Computed values

Cl on O's site in amorphous InGaZnO4 of low density (5.24 g/cm³), at an O site originally bonded to Ga at 1.86 Å, Ga at 1.90 Å, Zn at 2.03 Å, Zn at 2.27 Å / HSE06 (relaxed in HSE06) (remark: a learned potential made the glass; not checked against measurements; one site in one model; it settled at another place or with other bonds; includes a lasting rearrangement of the glass) / Fermi level, counted upwards from the conduction band minimum, at which the ion takes two electrons and parts into a neutral O vacancy and a distant ion (charge +1): 0.48 eV